Simulation summary

single Al atom adsorbed on Mg(0001) by r2SCAN+rVV10 (remark: this method missed its lab check on metal adatoms) -> adatom adsorption energy E_ads (gas-phase atom as zero, negative if bound) -2.151 eV
isolated Mn adatom on Mo(110) under 1.5% biaxial compressive strain by RPBE (remark: the same calculation in r2SCAN+rVV10 missed its lab check on metal adatoms) -> adatom adsorption energy E_ads (gas-phase atom as zero, negative if bound) -2.858 eV